First-principles data

SrAuAs [P-6m2], (11-20) surface, 8.8 Å film by HSE06 (remark: doubtful: this k-mesh is coarse for a metal) => EA 3.18 eV
palladium tin lead fluoride (Pd2SnPbF12) [R-3m] by r²SCAN => direction-averaged hole mass mh (harmonic mean) 3.715 m0
La3GaSi [P21/m], (010) surface, 9.7 Å film by HSEsol => calculated energy gap 0.00 eV
magnesium aluminum selenide (MgAl2Se4) [P-42m], neutral Se-on-Mg antisite defect, 28-atom cell by HSE06 => calculated max. energy gap near EF 2.111 eV, calculated energy separation between the highest filled and lowest empty states 2.111 eV
SrCu2SiS4 [I-42m] by PET-OMat-S (machine-learned potential) => Hill shear modulus 19.39 GPa, E_VRH 52.22 GPa, stiffness matrix element C11 103.1 GPa, stiffness matrix element C12 67.04 GPa, stiffness matrix element C13 51.75 GPa, stiffness matrix element C33 47.80 GPa
Rh2NiAl3 intermetallic [P4/mmm], neutral Al-site vacancy (8-fold site), 24-atom cell by r²SCAN => density of electronic states g(E) within roughly 0.4 eV on either side of the Fermi level 0.320 states/eV per atom
ZrTiAg [Cm] by LDA => density of electronic states g(E) within roughly 0.4 eV on either side of the Fermi level 0.923 states/eV per atom
In2Al2P3As [Fmm2], Sn incorporated on the As sublattice, 1 in 4 by PBEsol (remark: doubtful) => total spin moment ms of the cell 0.413 μ_B, maximum spin magnetic moment on a single atom 0.063 μ_B
strontium tantalum titanium oxide (Sr3Ta2TiO9) [P-3m1], neutral O-site vacancy (next to 1 Ta and 1 Ti), 30-atom cell by r²SCAN => density of electronic states g(E) within roughly 0.4 eV on either side of the Fermi level 0.306 states/eV per atom
lanthanum cobalt boride (La2Co5B4) [Fmmm], Ru incorporated on the Co sublattice (site 1 of 3), 1 in 15 by r²SCAN => substitutional energy -0.77 eV
Mn2CuAs2O8(001) [P-1], 18.5 Å film by r²SCAN+rVV10 => maximum spin magnetic moment on a single atom 4.307 μ_B
yttrium rhodium phosphide (YRh3P) [I4mm] by PET-OMAD-S (machine-learned potential) => V/N 16.0 Å³ per atom
zirconium nickel boride (ZrNi5B2) [Immm], (100) surface plane, 5.1 Å film by LDA => E_vac − EF 4.49 eV
Ta5Mo intermetallic [P4/mmm], (110) surface plane, 9.2 Å film by r²SCAN+SOC => density of electronic states g(E) within roughly 0.2 eV on either side of the Fermi level 1.074 states/eV per atom
RbCaH2F [P4/mmm], K incorporated on the Rb sublattice, 1 in 6 by HSE06 (remark: doubtful: it includes the strain energy of another functional's geometry) => substitutional energy 0.07 eV
ScNiAl2 intermetallic, (001) film, about 13 Å thick, with Zn for the outermost Al by r²SCAN => E_vac − EF 4.19 eV
barium zirconium tungsten nitride (BaZrWN4) [P2_1/m], (110) surface plane, 8.0 Å film by HSE06 (remark: doubtful: the cells may differ in a second way, such as a distortion that only some of them made, so their differences needn't come from the stated change) => valence band maximum below the vacuum level 4.23 eV
InGaPSb [Cm] by HSE06 => calculated max. energy gap near EF 0.394 eV, calculated energy separation between the highest filled and lowest empty states 0.394 eV
Ba2Ga3Al intermetallic [Fmmm], neutral native Ba interstitial, 24-atom cell by r²SCAN+SOC => density of electronic states g(E) within roughly 0.4 eV on either side of the Fermi level 0.482 states/eV per atom
palladium telluride (PdTe) [R3m], (11-20) surface plane, 22.1 Å film by PBEsol => density of electronic states g(E) within roughly 0.2 eV on either side of the Fermi level 0.406 states/eV per atom
Sr2Au4Ge3Sb [C222], Ca incorporated on the Sr sublattice, 1 in 6 by r²SCAN => density of electronic states g(E) within roughly 0.4 eV on either side of the Fermi level 0.355 states/eV per atom
SrCu2AsSb(100) [P4/nmm], 8.8 Å film by PBEsol => E_vac − EF 4.09 eV
AuAgBiSe3 [P21/m], (010) surface, 6.1 Å film by r²SCAN => E_vac − EF 4.88 eV
Rh3Cu7 [C2/m], (110) surface, 3.5 Å film by BEEF-vdW => E_vac − EF 4.95 eV